Task: estimate the r2SCAN+rVV10 result for a Pca2_1 HfO2 (011) slab in vacuum (8 cation layers) (peroxide-type oxygen adsorption on both sides, 3 O per side per 37 Å² cell, polar c-axis) (remark: not checked against measurements).
Answer: mean bond length in cation plane 7 from the P+ surface 2.119 Å and mean bond length in cation plane 8 from the P+ surface 2.146 Å

Task: estimate the r2SCAN+rVV10 result for a free-standing (011) film of 8 cation layers cut from polar orthorhombic (Pca21) Hf0.5Zr0.5O2 (polar axis c, Hf and Zr in alternate planes, with 4 H2O taken up on each face and 1 × (H⁺ taken off on the positive face and H⁺ added on the negative face) per 37 Å² cell) (remark: not checked against measurements).
Answer: mean bond length in cation plane 7 from the P+ surface 2.140 Å and mean bond length in cation plane 8 from the P+ surface 2.117 Å

Task: estimate the r2SCAN+rVV10 result for a Pca2_1 ZrO2 (011) slab in vacuum (8 cation layers) (polarization along c, 2 F⁻ adsorbed on the positive surface and 2 O replaced by F on the negative surface per 38 Å² cell) (remark: not checked against measurements; it may have no barrier to the lower form; only metastable).
Answer: mean bond length in cation plane 7 from the P+ surface 2.136 Å and mean bond length in cation plane 8 from the P+ surface 2.052 Å